one-electron reduction of [TiCl3(OH)(H2O)2] to [TiCl3(H2O)3] in water with uptake of one H⁺ by r2SCAN-D4/SMD//B3LYP-D4 with no outer waters (remark: the same calculation in ωB97M-V/SMD missed its lab check; the method's mean absolute error on like measurements is 0.26 V) → standard reduction potential vs SHE -0.28 V
CF2 adsorbed on (2×2)-reconstructed GaAs(100) ending in As-S pairs, undissociated, 0.78 molecules/nm² by r2SCAN+rVV10 (remark: at best metastable, as a reacted form is lower in r2SCAN+rVV10; a bond of the surface opens) → deformation energy of the surface 1.32 eV, deformation energy of the adsorbate 0.25 eV, interaction energy of the deformed adsorbate and surface -3.25 eV, nonlocal dispersion term of the adsorption energy -0.18 eV, zero-point energy change on adsorption 0.08 eV, highest harmonic wavenumber of the adsorbate 1021 cm-1
pre-reactive complex in the gas-phase oxidative addition of HI to Ir(Me-amd)(CO) giving IrH(Me-amd)I(CO), singlet; Me-amd: N,N'-dimethylacetamidinate by PW6B95-D3(BJ)//ωB97X-D3(BJ) (remark: not checked against measurements) → enthalpy at 298 K relative to the separated reactants -110.1 kJ/mol
ring fragment cyclo[C(CH3)(SiCl3)CHCHCHCH] on Si-terminated ZrSi2(021), axes c < a < b by RPBE//rev-vdW-DF2 (remark: the same calculation in rev-vdW-DF2 missed its lab check) → adsorption energy (negative if bound) 0.37 eV, formation energy (against CH4(g), SiH4(g), HCl(g) and H2(g)) 5.74 eV
EtSH adsorbed on AlN(10-10), with one NH2 on each top Al and one H on each top N, undissociated, 1.08 molecules/nm² by r2SCAN+rVV10 → shortest hydrogen bond (S-H···N, from the adsorbate's H to the acceptor) 2.20 Å, largest change in S-H bond length on adsorption 0.015 Å
rutile TiO2 in P42/mnm, Co on Ti's site, charge -2, spin 3/2, about D2h symmetry, nucleus: O with 2 Ti at 1.87 to 1.88 Å and 1 Co at 2.05 Å, 2.05 Å from the atom with the most spin, mean of 2 alike by hybrid DFT (HSE06) → principal ¹⁷O hyperfine value (smallest in size) -11.3 MHz, principal ¹⁷O hyperfine value (middle in size) -12.6 MHz, principal ¹⁷O hyperfine value (largest in size) -15.8 MHz, core-polarization part of the isotropic ¹⁷O hyperfine coupling 0.59 MHz
conversion of surface-bound CH3CH2I to surface-bound CH3CHI and one H adatom on Mo(110) with acac preadsorbed at an areal density of 2.3 nm⁻², 1.75 nm² cell, acac: acetylacetonate by optB88-vdW//rev-vdW-DF2 (remark: not checked against measurements; an adsorbed state may be short-lived; the layer has a lower arrangement that the search missed) → reaction energy (each species adsorbed separately) 0.25 eV
amorphous In-Ga-Zn-O (In:Ga:Zn = 2:3:1), O atom (bonded to 1 In and 2 Ga; to 2 Ga without the defect; 2.55 Å from the defect) at interstitial H (charge -1; as H on metal; nearest metals Ga at 1.7 Å, Zn at 1.7 Å, Ga at 2.5 Å, In at 3.5 Å and In at 3.6 Å) by DFT (r2SCAN) (remark: not checked against measurements; a learned potential made the glass; usually not the lowest form at this charge; includes a lasting rearrangement of the glass; without the cell's charged background, about 0.2 eV higher per unit of positive charge; with the core hole its sign may differ) → initial-state O 1s binding-energy shift (relative to its element's mean in the defect-free film) -0.22 eV, initial-state O 1s binding-energy shift (relative to the same atom without the defect) -0.27 eV
the aqueous cleavage of the Si-Si bond of SiF3-SiH2SiH3 (a cluster model of silicon) by F⁻, 3 further explicit waters, etchant at 1 mol/L, associative path by r2SCAN-D4/SMD//B3LYP-D4 (remark: this method missed its lab check) → Gibbs energy barrier at 25 °C (largest rise from the reactants or any minimum reached first) 62.3 kJ/mol, log10 of the Eyring rate per bond in s⁻¹ (25 °C, 1 mol/L of etchant) 1.9
amorphous In-Ga-Zn oxide (In:Ga:Zn = 1:1:2), Zn atom (bonded to 4 O at 1.95 to 2.05 Å), defect-free, quenched sample 7 by HSE06 on r2SCAN geometries (remark: such values missed their lab check; a learned potential made the glass) → quadrupole coupling C_Q of ⁶⁷Zn 21.6 MHz
p(2×2) asymmetric-dimer reconstruction of clean Ge(100), C atom (in C6H18HfN3; bonded to 3 H and N; C-N 1.45 Å; one of 2 alike) of the adsorbed product of the step Hf(NMe2)3* → Hf(NMe2)2* + NMe2* (earlier: Hf(NMe2)4 dissociates at its bond to NMe2), coverage 0.78 × 10¹⁴ cm⁻² by r2SCAN ΔSCF on r2SCAN+rVV10 geometries (remark: not checked against measurements; the product may have lower forms) → core-level C 1s binding-energy shift (relative to C bonded to 3 H and N in gaseous Hf(NMe2)4, a mean over 8 such atoms) -0.41 eV, initial-state part of the C 1s shift (relative to C bonded to 3 H and N in gaseous Hf(NMe2)4, a mean over 8 such atoms) 1.33 eV, final-state (screening) part of the C 1s shift (relative to C bonded to 3 H and N in gaseous Hf(NMe2)4, a mean over 8 such atoms) -1.74 eV
hexagonal La2O3 in P-3m1, Si on La's site next to interstitial O, charge 0, spin 1/2, about C1 symmetry, nucleus: O with 1 Si at 1.65 Å and 3 La at 2.59 to 3.15 Å, part of the defect, 2.2 Å from the atom with the most spin by hybrid DFT (HSE06) (remark: this charge is never the stable one) → isotropic ¹⁷O hyperfine coupling a -70.2 MHz, axial ¹⁷O hyperfine coupling b (A∥ = a + 2b) -66.6 MHz, quadrupole coupling eQVzz/h of ¹⁷O -5.80 MHz, field-gradient asymmetry η 0.81, net spin on the atom (in its Voronoi cell) 0.403 electrons, net s spin on the atom (in its PAW sphere) 0.011 electrons
α-cristobalite SiO2(101) with 4.9 single silanols per nm², band of the bend of OH bonded to Si (mixed with the Si-O stretch of OH bonded to Si; motion of the slab's own bonds; the lower in wavenumber of 2 such; one mode per cell) at the reacting site before the step O-SiMe3* + HfCl4 → O-HfCl3* + SiMe3Cl (earlier: SiMe3(NMe2) binds at O-H and loses NMe2 as HNMe2), 1.6 nm² cell by r2SCAN+rVV10 (remark: not checked against measurements) → infrared intensity (per cell, field normal to the surface) 0.4 km/mol
amorphous In-Ga-Zn-O (In:Ga:Zn = 1:4:1), H atom (neighbours In at 1.84 Å (which has 5 O), Zn at 1.92 Å (3 O); nearest O at 2.73 and 2.75 Å) at an O vacancy holding one H (charge -1; as H on metal; the missing O was bonded to 1 In, 2 Ga and 1 Zn; nearest metals Zn at 2.1 Å, In at 2.2 Å, Ga at 2.2 Å, Ga at 2.8 Å and Zn at 3.1 Å) by HSE06 on r2SCAN geometries (remark: such values missed their lab check, which had only other elements; a learned potential made the glass; it may ionize in a larger cell; metals trap two of the electrons, and in HSE06 such forms are almost never as stable as charge +1) → quadrupole coupling C_Q of ²H 0.050 MHz, field-gradient asymmetry η 0.21
diffusion of the B interstitial or interstitialcy along the Σ19 (331)[1-10] symmetric tilt grain boundary in diamond-cubic Si, q = 0 by hybrid DFT (HSE06) (remark: not checked against measurements; a filled level lies in the conduction band, so the defect's own charge may not be the cell's) → migration barrier in the easiest direction minus the bulk's 0.91 eV, migration barrier in the easiest direction minus the bulk's, plus the segregation energy -0.18 eV
HfHCpCl2 adsorbed on Hf/N-terminated HfN(100) by rev-vdW-DF2 → net Bader charge on the adsorbate -0.84 e, work function change on adsorption (one adsorbate per 1.03 nm²) 0.38 eV, highest harmonic wavenumber of the adsorbate 3151 cm-1
4H-silicon carbide, complex of a fluorine dopant on a carbon site and a missing carbon atom, both defects at cubic (k) sites of the C sublattice, net magnetic moment 0 μB at q = +3 and 1 μB at q = +2, not the lowest-energy form but a metastable one at q = +3 by hybrid DFT (HSE06) → mass-weighted displacement ΔQ between the charge states (+3/+2) 1.54 amu^½ Å, largest displacement of an atom between the charge states (+3/+2) 0.19 Å
aqueous NbO(OH)2-ONbO(OH)2 + H2O2 reaction (Nb–O cleaved, etchant O–O bond preserved, Nb2O5 cluster model), 1 M etchant, 3 more waters treated explicitly, bond from the metal to the incoming group forms first by ωB97M-V/C-PCM//B3LYP-D4 (remark: this method missed its lab check; no saddle was found, so a constrained structure stands in for it; includes the metal's uptake of water; the metal may hold too few waters; forms with a further bridge, which can be much lower, were left out) → Gibbs energy of the fourth transition state relative to the separated reactants (Nb-O breaks, 25 °C) -35.2 kJ/mol
a single Zr adatom at an A step (with a square microfacet) of Pt(111) by transition-state theory on RPBE with PBEsol's prefactor (remark: the same calculation in r2SCAN+rVV10 missed its lab check on barriers; the adatom is metastable, as it's lower once it enters or rearranges the surface) → rate per path of hopping along the step's foot (25 °C) 6.3 s⁻¹, rate per path of hopping along the step's foot (100 °C) 1500 s⁻¹, rate per path of hopping along the step's foot (250 °C) 760000 s⁻¹, rate per path of hopping along the step's foot (400 °C) 2.4e+07 s⁻¹
the reaction Hf(cyclo[C(CH2)CHCHCHCH])* → Hf* + cyclo[C(CH2)CHCHCHCH]* on Si-terminated HfSi(210) (axes b < c < a) by RPBE//rev-vdW-DF2 → activation barrier from the adsorbed reactant 3.02 eV
ferroelectric orthorhombic hafnium oxide, complex of a nitrogen dopant on an oxygen site and a hydrogen interstitial defect, charge -1, spin 1/2, on the O site with 3 Hf at a mean 2.10 Å, about C1 symmetry, nucleus: O with 3 Hf at 2.02 to 2.18 Å, 3.59 Å from the atom with the most spin by hybrid DFT (HSE06) (remark: this charge is never the stable one; the electron may be partly the host's own) → net p spin on the atom (in its PAW sphere) 0.019 electrons
HfO2, tetragonal, S.G. P42/nmc, cation sites 3.12% Y and 3.12% V, fully relaxed, single Hf30YVO64 SQS by r2SCAN+rVV10 (remark: the tetragonal cell is distorted, and is tetragonal only on average; the cell is held, and may deform if free) → mean Born effective charge of Y 4.00 e, mean Born effective charge of Hf 5.26 e, mean Born effective charge of V 4.79 e, mean Born effective charge of O -2.60 e
the gas-phase ligand exchange TaI5 + TiCl4 → TaClI4 + TiCl3I by r2SCAN-D4//ωB97X-D3(BJ) (remark: not checked against measurements) → reaction enthalpy at 298 K -9.6 kJ/mol
reaction Rh(acac)(cod)* → Rh(cyclo[CH2CH2CHCHCH2CHCHCH])(acac)* + H* on Rh(211) precovered with 11.2 B per nm², 1.78 nm² cell, acac: acetylacetonate, cod: 1,5-cyclooctadiene by RPBE//rev-vdW-DF2 (remark: the surface itself rearranges; the barrier may be far too high, as the path may not begin at the reactant's lowest pose; the reactant is unbound in this method, so this means little) → activation barrier from the adsorbed reactant 1.48 eV
surface step Ru(acac)2(CO)2* → Ru(CH3C(O)CHC(CH2)O)(acac)(CO)2* + H* on a slab of Ru(0001) carrying 7.5 preadsorbed O atoms per nm², 1.59 nm² cell, acac: acetylacetonate by RPBE//rev-vdW-DF2 → energy of the transition state less that on the clean surface, both relative to the gas 1.35 eV
O vacancy near the o-Hf0.5Zr0.5O2(100)/a-Al2O3 interface, 1.3 Å into the amorphous Al2O3 from interface 1, total charge 0, reaction: the O vacancy + H2 → 2 H on its cations by RPBE + transition-state theory with a kT/h prefactor (remark: one path at one site in one model; the H2 is bound to the site; not checked against measurements) → log10 of the zero-point-corrected reverse rate per second (at 125 °C) -13.0, log10 of the zero-point-corrected reverse rate per second (at 400 °C) -2.2
gas-phase ligand exchange Rh(Me-amd)(CO)2 + Al(CH3)3 → Rh(CH3)(CO)2 + Al(Me-amd)(CH3)2, Me-amd: N,N'-dimethylacetamidinate by transition-state theory with Eckart tunneling on ωB97M-V//ωB97X-D3(BJ) (remark: not checked against measurements; one step's saddle wasn't found in DFT; overstated, as the saddle lies below the reactants; the pair may be trapped as a complex) → log10 of the reaction probability per collision (100 °C, high-pressure limit) -0.1, log10 of the reaction probability per collision (200 °C, high-pressure limit) -1.0, log10 of the reaction probability per collision (300 °C, high-pressure limit) -1.9, log10 of the reaction probability per collision (400 °C, high-pressure limit) -2.5
a single W adatom on Cu(100) with a quarter monolayer of C by transition-state theory on r2SCAN+rVV10 (remark: not checked against measurements; the adatom is metastable, as it's lower once it enters or rearranges the surface; functionals disagree on its spin; the added element's arrangement is assumed) → rate per path of hopping in the easiest direction (25 °C) 2500 s⁻¹, rate per path of hopping in the easiest direction (100 °C) 160000 s⁻¹, rate per path of hopping in the easiest direction (250 °C) 1.9e+07 s⁻¹, rate per path of hopping in the easiest direction (400 °C) 2.6e+08 s⁻¹
amorphous In-Ga-Zn-O (In:Ga:Zn = 1:1:4), Ga atom (bonded to 4 O; 3.17 Å from the defect) at an O vacancy (charge +2; the missing O was bonded to 1 In, 1 Ga and 2 Zn; nearest metals Zn at 2.6 Å, In at 2.6 Å, Ga at 2.7 Å, Zn at 2.8 Å and Ga at 3.2 Å) by LAK on r2SCAN geometries (remark: such values missed their lab check; a learned potential made the glass) → quadrupole coupling C_Q of ⁷¹Ga 17.2 MHz
N replacing O near the interface of SiO2 on the polar Al0.25Ga0.75N surfaces, 2.5 Å into the amorphous SiO2 from interface 2, the N face, (000-1), of Al0.25Ga0.75N against SiO2, at a site bonded to 2 Si, Fermi level at the VBM of Al0.25Ga0.75N, against N2 molecules and O2 molecules by hybrid DFT (HSE06) (remark: one site in one model; includes a wider rearrangement of the stack; not converged with the cell's size; not checked against measurements) → formation energy (charge +2) 2.74 eV
Ir in Fm-3m, Bi migration by the vacancy mechanism, on Ir's site, paired with a vacancy of Ir by PBEsol on r2SCAN geometries (remark: not checked against measurements) → migration barrier (in all three dimensions) 2.84 eV, top of the highest hop in which the guest moves (above the lowest guest-vacancy pair) 0.64 eV, solute-vacancy binding energy (positive if they attract) 0.88 eV
InGaZnO4 quenched into the amorphous state at 3 K ps⁻¹, Ga atom (neighbours O at 1.82, 1.84, 1.88 and 1.89 Å; nearest metal Zn at 3.11 Å; 2.24 Å from the defect) at interstitial H (charge +1; as a hydroxyl; nearest metals Ga at 2.2 Å, Zn at 2.4 Å, Zn at 2.4 Å, Zn at 2.5 Å and In at 2.7 Å) by DFT (r2SCAN) (remark: not checked against measurements; a learned potential made the glass; without the cell's charged background, about 0.2 eV higher per unit of positive charge; with the core hole its sign may differ) → initial-state Ga 1s binding-energy shift (relative to its element's mean in the defect-free film) 0.22 eV, initial-state Ga 1s binding-energy shift (relative to the same atom without the defect) 0.44 eV